Relaxed structures from a DFT study of an O vacancy holding one H in amorphous In-Sn-Zn oxide (In:Sn:Zn = 1:1:1)

They can include metastable forms and reference structures, such as a clean host or a free molecule. Learned potentials proposed many of the starting structures, and made any amorphous part.

A periodic cell (In20O90Sn20Zn20), relaxed in r2SCAN:
150
Lattice="12.3963 0 0 0 12.3963 0 0 0 12.3963" pbc="T T T"
O 11.406 1.182 0.022
O 2.772 4.795 0.024
Sn 8.944 8.126 0.049
O 7.327 1.31 0.113
Sn 5.577 8.778 0.232
O 1.672 2.356 0.395
O 9.121 6.218 0.506
O 0.563 7.406 0.545
O 7.636 9.584 0.541
O 6.617 4.314 0.662
O 11.869 5.052 0.733
O 5.198 10.641 0.67
O 4.387 1.807 0.77
Zn 10.002 4.423 0.906
In 7.87 11.65 0.997
O 12.135 10.211 1.131
Zn 6.127 2.555 1.231
O 3.049 11.901 1.332
Sn 1.199 4.16 1.362
In 2.522 7.677 1.408
O 9.602 2.434 1.503
In 7.418 5.794 1.723
Zn 1.402 10.966 1.66
O 9.948 11.865 1.733
O 4.632 7.846 1.804
O 9.981 8.32 1.925
Zn 11.718 6.833 1.978
In 11.283 1.348 2.208
In 2.814 1.4 2.256
O 1.888 5.886 2.336
O 0.88 0.303 2.602
O 12.326 3.149 2.589
O 2.687 3.42 2.623
O 2.267 9.4 2.601
In 4.572 11.104 2.633
O 6.565 12.003 2.574
In 10.67 10.172 2.72
O 8.936 4.791 2.894
O 7.053 7.453 2.879
Zn 8.47 2.933 3.028
O 6.448 2.728 3.191
O 5.02 5.391 3.517
Zn 8.731 8.16 3.531
Sn 5.206 7.458 3.685
O 4.281 0.586 3.753
Sn 2.996 5.029 3.82
O 11.597 6.565 3.811
O 8.992 10.032 4.019
Sn 6.498 0.865 4.112
O 4.779 9.598 4.095
O 8.496 1.409 4.23
O 11.219 0.929 4.289
O 3.23 7.211 4.283
O 11.917 10.566 4.296
Zn 0.315 3.236 4.453
In 10.072 5.471 4.601
Sn 2.594 9.132 4.606
Sn 0.601 12.308 4.57
In 5.761 3.947 4.982
O 1.347 4.843 4.988
O 2.272 11.092 4.961
O 8.868 7.085 5.128
O 1.445 1.696 5.158
O 10.673 3.537 5.173
O 3.702 3.672 5.242
Zn 0.483 6.565 5.447
O 0.844 8.495 5.419
Zn 3.545 1.584 5.482
O 6.894 11.751 5.538
O 5.584 7.334 5.64
Sn 9.89 1.605 5.704
O 5.666 1.865 5.68
Sn 8.72 10.547 5.898
O 7.207 4.982 6.049
In 5.515 10.161 6.13
Sn 12.07 9.905 6.242
O 7.36 9.198 6.408
Sn 7.404 7.085 6.492
O 3.622 9.282 6.518
O 0.182 11.853 6.509
O 11.428 5.873 6.656
O 9.437 12.213 6.697
Zn 2.528 4.591 6.753
O 10.238 9.534 6.83
O 8.304 2.207 6.92
Zn 11.628 3.825 6.985
O 2.005 6.571 7.092
Zn 2.572 10.952 7.056
O 2.906 0.544 7.166
O 11.219 1.828 7.197
In 6.606 0.969 7.346
In 0.878 1.386 7.324
In 4.093 7.167 7.301
O 4.392 5.031 7.505
O 1.128 3.514 7.619
In 8.242 4.117 7.659
O 0.955 9.785 7.847
O 5.458 11.484 7.85
O 8.61 6.398 7.967
O 6.147 7.482 8.111
O 10.196 4.173 8.308
O 5.121 2.104 8.436
Sn 10.53 6.197 8.432
In 1.218 7.762 8.693
In 9.627 0.161 8.811
O 11.331 8.013 8.769
O 8.52 10.509 8.873
In 3.855 0.476 9.056
Sn 5.084 4.044 9.108
O 7.502 0.55 9.239
O 0.7 0.582 9.233
O 3.326 7.753 9.193
O 7.099 4.236 9.336
O 2.875 10.971 9.334
Zn 1.298 4.23 9.409
Sn 9.974 9.311 9.466
O 11.113 11.01 9.537
In 6.596 10.949 9.575
Sn 0.815 10.981 9.599
O 3.203 4.07 9.938
Sn 6.611 7.343 10.024
O 10.092 1.675 10.076
O 1.237 6.106 10.088
Zn 10.639 3.639 10.166
O 10.819 5.708 10.324
O 5.269 5.857 10.305
O 8.541 7.99 10.311
Zn 3.434 9.35 10.269
O 1.091 9.156 10.449
O 5.732 9.19 10.488
O 0.156 3.217 10.571
O 5.234 12.227 10.625
Zn 6.443 1.403 10.679
O 2.837 1.328 10.76
In 3.253 6.241 10.804
O 5.413 3.046 10.966
Sn 0.719 1.4 11.161
Zn 7.279 4.193 11.284
Zn 12.27 6.048 11.491
O 10.461 9.221 11.516
O 0.684 11.756 11.52
O 9.171 3.654 11.585
O 9.076 11.997 11.613
Sn 3.503 3 11.741
O 3.585 8.146 11.914
Sn 9.335 1.663 11.961
Zn 0.044 8.955 12.022
O 6.776 7.236 12.139
In 11.01 11.421 12.155
Zn 4.208 12.273 12.227

A periodic cell (HIn20O89Sn20Zn20, charge +1), relaxed in r2SCAN:
150
Lattice="12.3963 0 0 0 12.3963 0 0 0 12.3963" pbc="T T T"
O 11.347 1.171 0.011
O 7.295 1.283 0.049
Sn 9.028 7.964 0.101
Sn 5.941 8.851 0.309
O 1.649 2.219 0.406
Zn 10.097 4.344 0.561
O 11.934 4.86 0.586
O 0.275 7.327 0.574
O 7.837 9.539 0.554
O 5.527 10.793 0.619
O 4.383 1.704 0.739
O 6.732 4.253 0.76
O 9.316 6.13 0.916
In 7.765 11.659 0.959
Zn 6.085 2.511 1.184
O 12.068 10.307 1.177
Sn 1.217 4.069 1.335
In 2.391 7.597 1.298
O 3.096 11.745 1.331
O 9.588 2.549 1.459
O 4.602 8.094 1.615
O 9.86 11.944 1.71
Zn 1.403 10.895 1.757
In 7.369 5.744 1.905
Zn 11.431 6.765 1.971
O 9.965 8.39 1.995
In 2.81 1.318 2.235
In 11.252 1.365 2.193
O 1.89 5.809 2.281
O 0.882 0.276 2.584
O 12.346 3.098 2.588
O 2.735 3.357 2.596
O 2.061 9.228 2.584
In 4.672 11.128 2.592
O 7.01 7.624 2.75
O 6.667 11.901 2.724
In 10.59 10.286 2.757
Zn 8.424 2.872 2.96
O 6.4 2.611 3.113
O 5.117 5.495 3.335
O 8.24 4.705 3.538
Sn 5.173 7.558 3.576
Zn 8.671 8.246 3.554
O 4.309 0.591 3.748
Sn 3.059 5.024 3.734
O 11.473 6.341 3.778
O 4.734 9.613 4.035
O 8.943 10.11 4.083
Sn 6.467 0.848 4.163
O 3.242 7.205 4.167
O 11.191 0.916 4.284
O 8.463 1.416 4.294
Zn 0.305 3.292 4.436
O 11.853 10.621 4.358
Sn 2.513 9.093 4.562
Sn 0.589 12.346 4.56
In 9.893 5.446 4.696
In 5.994 4.038 4.757
O 2.271 11.1 4.782
O 1.411 4.846 4.946
O 1.453 1.731 5.129
O 10.671 3.549 5.14
O 8.793 7.151 5.125
O 3.882 3.822 5.161
Zn 0.4 6.504 5.322
Zn 3.617 1.783 5.408
O 0.764 8.446 5.37
O 5.547 7.484 5.604
Sn 9.887 1.666 5.715
O 5.724 1.986 5.672
O 6.77 11.802 5.745
Sn 8.709 10.576 5.976
In 5.484 10.02 6.081
O 7.049 5.08 6.223
Sn 12.063 9.876 6.25
Sn 7.36 7.135 6.518
O 7.372 9.214 6.452
O 3.488 9.334 6.47
O 0.434 11.789 6.557
Zn 2.524 4.616 6.699
O 11.429 5.883 6.672
O 9.388 12.274 6.743
Zn 2.527 11.207 6.818
O 10.237 9.573 6.884
O 8.343 2.367 6.968
Zn 11.615 3.846 6.958
O 2.059 6.589 7.029
O 3.047 0.768 7.092
O 11.286 1.841 7.128
In 6.714 1.103 7.299
In 0.942 1.486 7.299
In 4.102 7.103 7.327
O 1.114 3.592 7.597
O 4.299 5.016 7.607
In 8.136 4.242 7.787
O 8.651 6.474 7.943
O 0.782 9.643 7.927
O 5.285 10.809 8.059
O 6.113 7.442 8.171
O 10.14 4.159 8.272
Sn 10.538 6.157 8.463
O 5.333 2.136 8.57
In 1.223 7.682 8.612
In 9.582 0.032 8.869
O 11.35 7.936 8.872
Zn 3.962 9.674 8.896
O 8.519 10.401 8.916
In 3.811 0.618 9.045
O 2.704 11.146 8.979
O 7.453 0.425 9.15
O 0.658 0.642 9.186
Sn 4.99 4.126 9.228
O 3.288 7.967 9.204
Zn 1.357 4.224 9.433
O 7.014 4.781 9.488
Sn 9.958 9.2 9.507
Sn 0.737 11.034 9.476
O 11.074 10.937 9.552
In 6.633 10.832 9.659
O 3.15 3.594 9.831
O 10.078 1.593 10.045
Zn 10.684 3.518 10.051
O 1.32 6.105 10.054
Sn 6.643 7.081 10.071
O 10.838 5.596 10.338
O 4.971 5.93 10.413
O 8.596 7.809 10.371
O 0.168 3.162 10.526
O 5.195 12.168 10.528
Zn 6.381 1.369 10.576
O 5.853 9.005 10.634
O 1.039 9.173 10.562
O 2.847 1.099 10.865
H 1.961 9.149 10.857
O 5.463 3.083 11.02
Sn 0.687 1.355 11.154
In 3.133 6.567 11.16
O 9.112 3.583 11.421
Zn 7.242 4.169 11.362
O 0.601 11.713 11.424
Zn 12.314 6.008 11.457
O 10.44 9.175 11.546
O 9.018 11.956 11.56
Sn 3.471 2.883 11.729
Sn 9.294 1.62 11.925
In 10.951 11.417 12.142
O 6.95 7.095 12.24
Zn 12.315 8.96 12.186
Zn 4.169 12.216 12.16
O 2.703 4.638 12.33

A periodic cell (HIn20O89Sn20Zn20, charge +1), relaxed in HSE06:
150
Lattice="12.3963 0 0 0 12.3963 0 0 0 12.3963" pbc="T T T"
O 11.351 1.176 0.003
O 7.308 1.283 0.05
Sn 9.017 7.988 0.111
Sn 5.942 8.856 0.339
O 1.65 2.216 0.395
Zn 10.124 4.342 0.563
O 11.968 4.83 0.556
O 0.268 7.33 0.572
O 7.828 9.548 0.589
O 4.38 1.713 0.74
O 5.518 10.782 0.652
O 6.728 4.276 0.754
O 9.352 6.161 0.881
In 7.786 11.67 0.98
Zn 6.086 2.531 1.197
O 12.069 10.315 1.183
Sn 1.227 4.058 1.331
In 2.396 7.579 1.29
O 3.104 11.755 1.359
O 9.594 2.531 1.457
O 4.62 8.069 1.623
O 9.873 11.946 1.728
Zn 1.409 10.891 1.798
In 7.423 5.754 1.874
Zn 11.408 6.81 1.968
O 9.947 8.409 2.006
In 2.805 1.319 2.226
In 11.258 1.374 2.19
O 1.908 5.795 2.271
O 0.87 0.291 2.584
O 12.347 3.103 2.579
O 2.716 3.345 2.611
O 2.066 9.203 2.572
In 4.686 11.153 2.613
O 6.666 11.952 2.715
O 6.999 7.578 2.788
In 10.586 10.289 2.763
Zn 8.44 2.88 2.977
O 6.41 2.645 3.144
O 8.362 4.737 3.441
O 5.07 5.483 3.397
Sn 5.16 7.542 3.588
Zn 8.649 8.259 3.572
O 4.319 0.611 3.747
Sn 3.038 5.019 3.739
O 11.473 6.375 3.776
O 4.752 9.613 4.02
O 8.931 10.127 4.078
Sn 6.475 0.871 4.172
O 3.237 7.226 4.17
O 11.179 0.93 4.283
O 8.462 1.429 4.312
Zn 0.305 3.284 4.428
O 11.839 10.629 4.36
Sn 2.518 9.109 4.547
Sn 0.565 12.352 4.549
In 9.91 5.456 4.671
O 2.248 11.114 4.702
In 5.922 4.024 4.803
O 1.4 4.858 4.938
O 1.429 1.716 5.138
O 8.8 7.142 5.132
O 10.663 3.566 5.156
O 3.834 3.806 5.175
Zn 0.393 6.522 5.309
Zn 3.597 1.767 5.402
O 0.784 8.467 5.373
O 5.542 7.5 5.629
Sn 9.882 1.676 5.728
O 5.719 1.983 5.683
O 6.766 11.812 5.734
Sn 8.715 10.591 5.963
In 5.498 10.016 6.06
O 7.056 5.084 6.181
Sn 12.071 9.878 6.246
O 7.385 9.222 6.434
O 3.477 9.427 6.434
Sn 7.369 7.14 6.513
O 0.459 11.77 6.54
Zn 2.518 4.614 6.699
O 11.476 5.898 6.712
Zn 2.533 11.257 6.748
O 10.244 9.601 6.839
O 9.36 12.281 6.762
O 8.329 2.373 6.962
Zn 11.617 3.856 6.966
O 2.116 6.591 7.037
O 3.036 0.78 7.099
O 11.294 1.844 7.105
In 6.716 1.105 7.304
In 0.931 1.483 7.305
In 4.148 7.043 7.373
O 1.121 3.579 7.6
O 4.339 4.973 7.612
In 8.13 4.251 7.761
O 8.651 6.457 7.923
O 0.747 9.617 7.942
O 5.285 10.788 8.036
O 6.144 7.431 8.187
O 10.123 4.166 8.255
Sn 10.531 6.156 8.458
O 5.317 2.103 8.579
In 1.24 7.67 8.601
Zn 3.882 9.687 8.774
O 11.309 7.938 8.878
In 9.545 12.388 8.896
In 3.798 0.604 9.049
O 8.509 10.374 8.969
O 2.672 11.163 8.968
O 7.425 0.386 9.14
O 0.642 0.627 9.178
Sn 5.011 4.096 9.239
O 3.303 7.967 9.175
Zn 1.363 4.214 9.441
O 7.008 4.712 9.464
O 11.062 10.922 9.546
Sn 0.719 11.026 9.465
Sn 9.953 9.193 9.55
In 6.595 10.806 9.637
O 3.169 3.627 9.854
O 10.016 1.578 10.038
Zn 10.671 3.499 10.028
O 1.346 6.112 10.049
Sn 6.634 7.118 10.1
O 10.873 5.576 10.304
O 4.997 5.937 10.406
O 8.59 7.796 10.391
O 0.162 3.127 10.492
O 5.173 12.143 10.526
Zn 6.371 1.335 10.586
O 1.042 9.181 10.563
O 5.88 9.005 10.674
O 2.836 1.117 10.849
H 1.963 9.139 10.846
O 5.461 3.061 11.025
Sn 0.692 1.347 11.144
In 3.151 6.54 11.172
O 9.129 3.576 11.437
Zn 7.253 4.148 11.356
Zn 12.323 6.009 11.449
O 0.582 11.717 11.405
O 10.429 9.175 11.566
O 9.039 11.96 11.6
Sn 3.473 2.874 11.727
Sn 9.301 1.62 11.934
Zn 12.32 8.969 12.19
In 10.965 11.435 12.171
Zn 4.18 12.204 12.179
O 2.719 4.616 12.343
O 6.96 7.117 12.265

A periodic cell (HIn20O89Sn20Zn20, charge +1), relaxed in r2SCAN:
150
Lattice="12.3963 0 0 0 12.3963 0 0 0 12.3963" pbc="T T T"
O 7.303 1.387 0.083
Sn 5.927 8.865 0.148
O 1.675 2.242 0.385
O 11.932 4.725 0.426
O 7.744 9.723 0.378
O 0.09 7.377 0.572
O 9.476 6.353 0.725
O 5.075 10.504 0.666
O 4.425 1.782 0.763
O 6.603 4.465 0.786
Zn 10.133 4.339 0.974
In 7.883 11.793 1.01
H 4.843 6.71 1.142
Zn 6.098 2.656 1.224
In 2.171 7.593 1.231
O 12.062 10.247 1.165
Sn 1.194 4.087 1.292
O 3.05 11.873 1.326
O 9.584 2.41 1.524
O 4.678 7.622 1.452
Zn 1.384 10.934 1.637
In 7.641 5.865 1.778
O 9.917 11.948 1.752
Zn 11.178 6.995 1.967
O 9.776 8.56 1.959
In 2.821 1.375 2.215
In 11.304 1.354 2.187
O 1.821 5.811 2.266
O 2.225 9.295 2.493
O 0.879 0.3 2.579
O 12.294 3.158 2.582
O 2.66 3.372 2.622
In 4.554 11.106 2.618
O 6.567 11.944 2.614
O 6.974 7.587 2.77
In 10.604 10.304 2.809
O 8.993 4.734 2.93
Zn 8.423 2.896 3.015
O 6.421 2.709 3.188
O 5.002 5.384 3.412
Sn 5.169 7.424 3.643
Zn 8.564 8.362 3.625
O 11.516 6.548 3.744
O 4.302 0.589 3.762
Sn 2.958 5.025 3.754
O 4.755 9.502 3.972
Sn 6.435 0.852 4.141
O 3.197 7.189 4.128
O 9.01 10.146 4.21
O 11.218 0.897 4.281
O 8.432 1.408 4.277
O 11.964 10.582 4.309
Zn 0.325 3.26 4.427
Sn 2.55 9.099 4.514
Sn 0.637 12.328 4.548
In 10.065 5.463 4.662
O 2.33 11.094 4.827
In 5.754 3.976 4.937
O 1.336 4.872 4.966
O 8.716 7.009 4.998
O 1.437 1.721 5.163
O 10.712 3.502 5.204
O 3.698 3.736 5.222
Zn 0.424 6.565 5.35
O 0.825 8.465 5.351
Zn 3.558 1.673 5.46
O 5.485 7.202 5.607
Sn 9.896 1.615 5.657
O 5.682 1.931 5.709
O 6.737 11.799 5.739
O 7.164 4.936 6.11
In 5.446 10.084 6.11
Sn 8.674 10.486 6.149
O 7.268 9.09 6.153
Sn 12.103 9.887 6.222
Sn 7.332 7.026 6.44
O 3.542 9.255 6.424
O 0.369 11.828 6.512
O 11.374 5.876 6.575
Zn 2.487 4.614 6.734
O 9.403 12.243 6.662
O 10.297 9.487 6.86
O 8.405 2.302 6.995
Zn 11.608 3.81 7.008
Zn 2.501 11.049 6.95
O 3.018 0.668 7.135
O 2.006 6.569 7.128
O 11.193 1.715 7.244
In 6.756 1.053 7.31
In 0.936 1.425 7.335
In 4.06 7.109 7.336
O 1.081 3.54 7.596
O 4.364 4.991 7.567
In 8.198 4.194 7.783
O 0.927 9.735 7.829
O 8.631 6.447 7.887
O 6.124 7.426 8.093
O 5.293 10.866 8.095
O 10.189 4.191 8.305
Sn 10.543 6.214 8.386
O 8.412 10.226 8.493
In 9.926 0.451 8.637
O 5.391 2.096 8.603
In 1.242 7.789 8.741
O 11.363 7.992 8.751
O 7.627 0.433 9.137
In 3.901 0.53 9.05
O 2.791 11.093 9.108
O 0.665 0.579 9.216
Sn 5.032 4.137 9.229
O 3.354 7.929 9.216
Zn 4.105 9.66 9.226
Sn 9.992 9.335 9.302
Zn 1.367 4.246 9.43
O 11.047 11.084 9.373
O 7.066 4.79 9.474
In 6.784 10.901 9.591
Sn 0.793 10.959 9.568
O 3.181 3.651 9.831
Sn 6.712 7.078 9.957
O 9.976 1.857 10.069
O 1.292 6.102 10.089
Zn 10.687 3.734 10.231
O 10.799 5.74 10.285
O 8.592 7.956 10.256
O 5.029 5.964 10.417
O 0.958 9.16 10.443
O 0.184 3.14 10.455
O 5.83 9.05 10.489
Zn 6.468 1.389 10.57
O 5.324 12.158 10.597
O 2.919 1.111 10.857
O 5.52 3.119 11.015
In 3.123 6.599 11.105
Sn 0.717 1.367 11.152
Zn 7.263 4.209 11.414
O 10.43 9.344 11.405
Zn 12.239 6.063 11.467
O 0.616 11.73 11.488
O 9.049 12.064 11.606
Sn 3.515 2.914 11.72
O 9.139 3.741 11.661
Sn 9.316 1.725 11.955
Zn 12.371 8.998 12.025
Zn 4.148 12.23 12.144
O 7.012 7.188 12.163
In 10.962 11.445 12.167
O 11.376 1.204 12.381
O 2.768 4.662 12.358
Sn 9.04 8.168 12.351

A periodic cell (HIn20O89Sn20Zn20, charge +1), relaxed in HSE06:
150
Lattice="12.3963 0 0 0 12.3963 0 0 0 12.3963" pbc="T T T"
O 7.322 1.378 0.069
Sn 5.937 8.899 0.149
O 1.674 2.229 0.382
O 7.753 9.72 0.421
O 11.954 4.74 0.454
O 0.105 7.384 0.563
O 9.452 6.355 0.72
O 5.111 10.541 0.669
O 4.417 1.778 0.753
O 6.641 4.451 0.779
Zn 10.139 4.333 0.93
In 7.905 11.798 1.027
H 4.873 6.778 1.139
Zn 6.098 2.648 1.214
In 2.174 7.57 1.229
O 12.065 10.259 1.167
Sn 1.21 4.069 1.294
O 3.062 11.86 1.352
O 9.596 2.409 1.513
O 4.719 7.681 1.461
Zn 1.394 10.916 1.697
In 7.641 5.852 1.786
O 9.927 11.948 1.774
Zn 11.195 6.992 1.957
O 9.79 8.552 1.964
In 2.821 1.367 2.207
In 11.309 1.359 2.192
O 1.846 5.79 2.26
O 2.197 9.253 2.498
O 0.881 0.303 2.593
O 12.315 3.143 2.576
O 2.663 3.358 2.63
In 4.591 11.13 2.62
O 6.588 11.972 2.616
O 6.98 7.537 2.813
In 10.601 10.296 2.81
O 8.978 4.739 2.95
Zn 8.434 2.894 3.006
O 6.428 2.707 3.186
O 4.993 5.396 3.429
Zn 8.576 8.337 3.634
O 11.501 6.533 3.741
Sn 5.169 7.43 3.656
O 4.317 0.597 3.757
Sn 2.965 5.018 3.751
O 4.762 9.511 3.951
Sn 6.44 0.862 4.148
O 3.209 7.197 4.124
O 9 10.136 4.198
O 11.215 0.913 4.287
O 8.431 1.419 4.287
O 11.941 10.602 4.315
Zn 0.333 3.263 4.423
Sn 2.555 9.1 4.507
Sn 0.624 12.335 4.551
In 10.058 5.46 4.662
O 2.304 11.088 4.799
In 5.756 3.973 4.921
O 1.348 4.882 4.959
O 8.724 7.004 5.032
O 1.422 1.716 5.175
O 10.706 3.505 5.211
O 3.707 3.752 5.222
Zn 0.407 6.571 5.332
O 0.827 8.476 5.33
Zn 3.557 1.686 5.462
O 5.49 7.253 5.621
Sn 9.889 1.62 5.662
O 5.69 1.945 5.702
O 6.711 11.813 5.729
O 7.123 4.954 6.115
In 5.459 10.074 6.091
Sn 8.699 10.48 6.13
O 7.287 9.106 6.186
Sn 12.117 9.888 6.212
O 3.544 9.284 6.394
Sn 7.329 7.034 6.452
O 0.387 11.819 6.508
O 11.371 5.88 6.586
Zn 2.469 4.633 6.737
O 9.363 12.248 6.66
O 10.314 9.508 6.825
Zn 2.502 11.071 6.925
O 8.39 2.319 6.977
Zn 11.591 3.812 7.013
O 3.011 0.689 7.139
O 2.019 6.594 7.14
O 11.177 1.692 7.239
In 6.754 1.069 7.301
In 0.923 1.429 7.335
In 4.066 7.104 7.356
O 1.067 3.539 7.6
O 4.343 4.998 7.6
In 8.175 4.204 7.766
O 0.907 9.72 7.828
O 8.624 6.437 7.884
O 6.13 7.417 8.109
O 5.288 10.825 8.074
O 10.158 4.194 8.289
Sn 10.527 6.212 8.379
O 8.433 10.215 8.532
In 9.916 0.422 8.632
O 5.379 2.09 8.598
In 1.247 7.793 8.752
O 11.324 7.991 8.755
O 7.613 0.421 9.114
In 3.874 0.551 9.052
O 2.767 11.112 9.082
O 0.668 0.58 9.21
Sn 5.032 4.13 9.236
O 3.358 7.938 9.219
Zn 4.074 9.678 9.195
Sn 9.989 9.329 9.348
Zn 1.375 4.236 9.445
O 11.043 11.071 9.357
O 7.046 4.752 9.456
In 6.765 10.9 9.544
Sn 0.775 10.962 9.545
O 3.191 3.635 9.837
Sn 6.689 7.113 9.98
O 9.981 1.81 10.07
O 1.323 6.107 10.091
Zn 10.685 3.701 10.193
O 10.848 5.708 10.248
O 8.582 7.933 10.282
O 5.037 5.971 10.419
O 0.937 9.174 10.426
O 0.187 3.122 10.46
O 5.844 9.063 10.504
Zn 6.454 1.37 10.565
O 5.302 12.148 10.562
O 2.906 1.111 10.858
O 5.508 3.108 11.015
In 3.136 6.602 11.119
Sn 0.715 1.357 11.151
Zn 7.272 4.196 11.397
O 10.411 9.339 11.423
Zn 12.259 6.047 11.463
O 0.591 11.732 11.457
O 9.152 3.713 11.638
O 9.073 12.06 11.641
Sn 3.511 2.901 11.717
Sn 9.329 1.711 11.954
Zn 12.369 9.009 12.025
Zn 4.147 12.226 12.144
O 6.993 7.216 12.176
In 10.975 11.455 12.193
O 11.383 1.202 12.391
O 2.761 4.632 12.356
Sn 9.025 8.167 12.368

A periodic cell (HIn20O89Sn20Zn20, charge +1), relaxed in r2SCAN:
150
Lattice="12.3963 0 0 0 12.3963 0 0 0 12.3963" pbc="T T T"
O 11.36 1.182 0.044
Sn 9.033 8.034 0.021
O 7.298 1.33 0.079
O 3.108 4.619 0.106
O 1.697 2.312 0.341
Sn 5.92 8.83 0.287
O 12.016 4.715 0.413
O 7.801 9.579 0.496
Zn 10.149 4.358 0.645
O 0.19 7.357 0.62
O 5.466 10.747 0.645
O 4.427 1.685 0.785
O 6.623 4.355 0.771
H 3.753 4.87 0.785
O 9.421 6.205 0.835
In 7.75 11.685 0.969
Zn 6.123 2.557 1.214
O 12.029 10.262 1.175
In 2.33 7.619 1.28
O 3.081 11.758 1.332
Sn 1.153 4.016 1.416
O 9.584 2.555 1.479
O 4.587 8.01 1.582
Zn 1.358 10.918 1.688
O 9.845 11.964 1.741
In 7.513 5.784 1.851
Zn 11.309 6.986 2.04
O 9.862 8.456 1.999
In 11.22 1.344 2.213
O 1.914 5.761 2.214
In 2.85 1.301 2.257
O 0.896 0.306 2.59
O 12.255 3.116 2.643
O 2.085 9.273 2.557
In 4.641 11.092 2.605
O 2.663 3.323 2.659
O 6.627 11.918 2.717
O 6.979 7.591 2.755
In 10.554 10.307 2.789
Zn 8.418 2.895 2.998
O 6.386 2.655 3.163
O 8.515 4.756 3.365
O 5.001 5.417 3.35
Sn 5.129 7.491 3.554
Zn 8.582 8.301 3.608
O 4.29 0.568 3.779
Sn 2.982 5.023 3.787
O 11.519 6.387 3.782
O 4.712 9.568 4.034
O 3.169 7.192 4.126
Sn 6.443 0.85 4.176
O 8.954 10.123 4.167
O 11.195 0.909 4.294
O 8.441 1.417 4.276
O 11.903 10.605 4.31
Zn 0.282 3.263 4.492
Sn 2.508 9.099 4.543
Sn 0.608 12.337 4.562
In 9.973 5.464 4.73
In 5.833 4.001 4.833
O 2.268 11.086 4.878
O 1.349 4.859 4.978
O 8.76 7.114 5.114
O 1.415 1.728 5.189
O 10.701 3.506 5.234
O 3.762 3.775 5.226
Zn 0.398 6.54 5.408
O 0.764 8.459 5.353
Zn 3.566 1.712 5.48
O 5.471 7.271 5.558
Sn 9.872 1.631 5.683
O 5.682 1.962 5.705
O 6.726 11.815 5.77
In 5.412 10.097 6.111
Sn 8.659 10.495 6.096
O 7.068 4.99 6.165
Sn 12.058 9.894 6.222
O 7.243 9.139 6.266
Sn 7.292 7.066 6.464
O 3.504 9.248 6.452
O 0.314 11.835 6.526
O 11.342 5.86 6.633
Zn 2.457 4.617 6.749
O 9.371 12.243 6.662
O 10.254 9.512 6.867
O 8.362 2.329 6.979
Zn 11.57 3.807 7.046
Zn 2.449 11.058 6.956
O 2.996 0.683 7.134
O 1.953 6.589 7.117
In 6.724 1.078 7.322
O 11.159 1.711 7.273
In 4.031 7.127 7.29
In 0.904 1.425 7.351
O 1.055 3.547 7.623
O 4.244 5.021 7.639
In 8.127 4.21 7.785
O 0.87 9.728 7.843
O 8.587 6.436 7.92
O 6.079 7.434 8.12
O 5.294 10.875 8.109
O 10.12 4.173 8.326
Sn 10.49 6.195 8.438
O 5.331 2.115 8.593
O 8.443 10.269 8.628
In 9.888 0.35 8.652
In 1.198 7.784 8.73
O 11.325 7.972 8.777
In 3.877 0.515 9.037
O 7.611 0.465 9.142
O 2.761 11.083 9.082
O 0.653 0.556 9.221
O 3.332 7.975 9.174
Zn 4.11 9.683 9.182
Sn 4.974 4.15 9.258
Zn 1.364 4.268 9.446
Sn 9.97 9.294 9.404
O 7.001 4.763 9.478
O 11.044 11.034 9.46
Sn 0.777 10.936 9.59
In 6.77 10.903 9.633
O 3.14 3.63 9.924
Sn 6.671 7.104 10.003
O 10.125 1.692 10.121
Zn 10.699 3.629 10.15
O 1.381 6.116 10.129
O 10.884 5.669 10.308
O 8.598 7.867 10.298
O 4.999 5.978 10.425
Zn 6.464 1.387 10.546
O 0.19 3.129 10.453
O 0.955 9.134 10.472
O 5.811 9.037 10.589
O 5.303 12.17 10.561
O 2.885 1.027 10.866
O 5.501 3.07 11.019
Sn 0.673 1.348 11.149
In 3.188 6.862 11.055
Zn 7.233 4.205 11.39
O 9.101 3.644 11.494
Zn 12.325 6.085 11.479
O 10.424 9.245 11.477
O 0.588 11.723 11.503
O 8.996 11.987 11.601
Sn 3.545 2.77 11.71
Sn 9.296 1.653 11.955
Zn 12.382 8.978 12.08
O 7 7.128 12.197
In 10.923 11.412 12.161
Zn 4.2 12.162 12.161
